First-principles data

| crystal | symmetry | functional | result |
|---|---|---|---|
| tetragonal GaSi2Sr5 | I4/mcm, tetragonal | DFT (r2SCAN) | mean net atomic charge of Sr from Bader analysis 1.23 e; mean net atomic charge of Ga from Bader analysis -2.41 e; mean net atomic charge of Si from Bader analysis -1.86 e |
| monoclinic RhSe6Ta2 | C2/m, monoclinic | r2SCAN+rVV10 | mean net atomic charge of Rh from Bader analysis 0.22 e; mean net atomic charge of Ta from Bader analysis 1.83 e; mean net atomic charge of Se from Bader analysis -0.65 e |
| tetragonal CCr2Ge2Sc2 | I4/mmm, tetragonal | DFT (r2SCAN) | mean net atomic charge of Sc from Bader analysis 1.57 e; mean net atomic charge of Cr from Bader analysis 0.90 e; mean net atomic charge of Ge from Bader analysis -1.57 e; mean net atomic charge of C from Bader analysis -1.78 e |
| triclinic C14H13BrClN3O3 | P-1, triclinic | r2SCAN+rVV10 | mean net atomic charge of C from Bader analysis 0.31 e; mean net atomic charge of H from Bader analysis 0.20 e; mean net atomic charge of O from Bader analysis -1.20 e; mean net atomic charge of N from Bader analysis -0.99 e; mean net atomic charge of Br from Bader analysis -0.03 e; mean net atomic charge of Cl from Bader analysis -0.26 e |
| orthorhombic C4CoF3O4Si | Cmce, orthorhombic | r2SCAN+U+rVV10 | mean net atomic charge of Co from Bader analysis 0.36 e; mean net atomic charge of Si from Bader analysis 2.70 e; mean net atomic charge of C from Bader analysis 1.05 e; mean net atomic charge of O from Bader analysis -1.17 e; mean net atomic charge of F from Bader analysis -0.87 e |
| BaCa2Ag4 | Immm | DFT (r2SCAN) | mean net atomic charge of Ba from Bader analysis 1.25 e; mean net atomic charge of Ca from Bader analysis 1.36 e; mean net atomic charge of Ag from Bader analysis -0.99 e |
| monoclinic MnSc5 | C2/m, monoclinic | DFT (r2SCAN) | mean net atomic charge of Sc from Bader analysis 0.55 e; mean net atomic charge of Mn from Bader analysis -2.43 e |
| tetragonal Fe2Ge2Sm | I4/mmm, tetragonal | DFT (r2SCAN) | mean net atomic charge of Sm from Bader analysis 1.52 e; mean net atomic charge of Fe from Bader analysis 0.18 e; mean net atomic charge of Ge from Bader analysis -0.94 e |
| tetragonal Cs4F10Sr3 | I4/mmm, tetragonal | DFT (r2SCAN) | mean net atomic charge of Cs from Bader analysis 0.91 e; mean net atomic charge of Sr from Bader analysis 1.69 e; mean net atomic charge of F from Bader analysis -0.87 e |
| monoclinic C2H7Cl2MnNO2 | C2/c, monoclinic | r2SCAN+U+rVV10 | mean net atomic charge of N from Bader analysis -1.19 e; mean net atomic charge of H from Bader analysis 0.31 e; mean net atomic charge of Mn from Bader analysis 1.51 e; mean net atomic charge of C from Bader analysis 0.82 e; mean net atomic charge of O from Bader analysis -1.31 e; mean net atomic charge of Cl from Bader analysis -0.76 e |
| monoclinic CoLa8NiPt2 | P2/m, monoclinic | DFT (r2SCAN) | mean net atomic charge of La from Bader analysis 1.03 e; mean net atomic charge of Co from Bader analysis -1.90 e; mean net atomic charge of Ni from Bader analysis -1.88 e; mean net atomic charge of Pt from Bader analysis -2.23 e |
| tetragonal Ba2In4MgSn3 | P-4m2, tetragonal | DFT (r2SCAN) | mean net atomic charge of Ba from Bader analysis 1.29 e; mean net atomic charge of Mg from Bader analysis 1.23 e; mean net atomic charge of In from Bader analysis -0.52 e; mean net atomic charge of Sn from Bader analysis -0.58 e |
| LaZnInSe3 | P21/m | r2SCAN+rVV10 | mean net atomic charge of La from Bader analysis 1.82 e; mean net atomic charge of Zn from Bader analysis 0.81 e; mean net atomic charge of In from Bader analysis 0.62 e; mean net atomic charge of Se from Bader analysis -1.08 e |
| La2Cd2AsPO2 | P4mm | DFT (r2SCAN) | mean net atomic charge of La from Bader analysis 2.04 e; mean net atomic charge of Cd from Bader analysis 0.46 e; mean net atomic charge of As from Bader analysis -1.10 e; mean net atomic charge of P from Bader analysis -1.18 e; mean net atomic charge of O from Bader analysis -1.35 e |
| monoclinic Cr9In7S24 | Cm, monoclinic | DFT (r2SCAN) | mean net atomic charge of In from Bader analysis 1.39 e; mean net atomic charge of Cr from Bader analysis 1.42 e; mean net atomic charge of S from Bader analysis -0.94 e |
| orthorhombic Na8Sb2Se | Immm, orthorhombic | r2SCAN+rVV10 | mean net atomic charge of Na from Bader analysis 0.79 e; mean net atomic charge of Sb from Bader analysis -2.29 e; mean net atomic charge of Se from Bader analysis -1.73 e |